Calculated properties

When H₄CdO₂F₂ [C2/m] (keeping the H₄NiO₂F₂ lattice) is calculated with r2SCAN+rVV10, the computed band gap is 4.58 eV.
When Ba₃ZnAlSn₂ [Imm2] is calculated with PBEsol, the volume is 34.1 Å³ per atom.
We ran EAM (force field) on Ti₂CoAl₅ [P4/mmm] and found that its bulk modulus is 93 GPa.
When HfAuGeSi [P4/nmm] is calculated with MACE-MPA-0 (machine-learned potential) (remark: without LO-TO splitting), the top optical phonon is 238 cm⁻¹.
When Pd₂Pb [P6₃/mmc] is calculated with PBEsol (remark: doubtful: the average over energy may be far from the value at the Fermi level itself, and can even change the other way), the density of states within about 0.2 eV of the Fermi level is 0.483 states/eV per atom.
When Pb₆Se₅S [P6̄2m] is calculated with r2SCAN, the volume is 29.4 Å³ per atom.
We ran MN15 on SrAg₂SnS₃Se [P2] and found that its computed band gap is 2.55 eV.
We ran LDA on Ti₃Se₄Te₂ [C2/m] and found that its density of states within about 0.2 eV of the Fermi level is 0.395 states/eV per atom.